[r²SCAN ΔSCF on r²SCAN+rVV10 geometries] fluorine-terminated m-HfO₂(001) with a bridging F density of 7.6 nm⁻², O atom (bonded to Ru, and to Hf of the surface) of intact adsorbed RuO4, coverage 0.95 per nm² (remark: not checked against measurements; one of several forms of this termination; the surface is metastable, as it has a lower form): O 1s binding-energy shift excluding final-state relaxation, relative to O bound to Ru in gaseous RuO₄ = 0.64 eV
[r²SCAN ΔSCF on r²SCAN+rVV10 geometries] wurtzite ZnO(101̄0) hydroxylated to 3.0 terminal and 3.0 bridging OH plus 3.0 adsorbed H₂O per nm², surface O atom (bonded to Zn, and to W of the adsorbate; 0.2 Å above the adsorbate-free surface's top heavy atom) beside the adsorbed product of the step O-H* + WF6 → O-WF5* + HF, coverage 0.75 per nm² (remark: its lab check passed, but had no case like this; the product may have lower forms): O 1s core-level shift excluding final-state screening, relative to the same line of the substrate = 1.15 eV